Computed values

Q: What does DFT-r2SCAN give for an O vacancy complexed with NH near the m-HfO$_2$(001)/a-SiO$_2$ heterointerface (0.7 Å from interface 1 in m-HfO$_2$) (remark: one site in one model; not checked against measurements)?
A: The passivation reaction energy (negative if exothermic) exchanging atoms with N2 molecules and H2 molecules (Fermi level at mid-gap of monoclinic HfO2) is -0.46 eV and the passivation reaction energy (negative if exothermic) from NH3, releasing H2 (Fermi level at mid-gap of monoclinic HfO2) is 0.53 eV.

Task: estimate the DFT-HSE06 result for an O vacancy with added NH near the interface of SiO2 on relaxed Si0.25Ge0.75(001) (0.0 Å into the amorphous SiO2 from interface 1) (remark: one site in one model; not checked against measurements).
Answer: passivation reaction energy (negative if exothermic) exchanging atoms with N2 molecules and H2 molecules (Fermi level at mid-gap of Si0.25Ge0.75) -1.68 eV and passivation reaction energy (negative if exothermic) from NH3, releasing H2 (Fermi level at mid-gap of Si0.25Ge0.75) -0.57 eV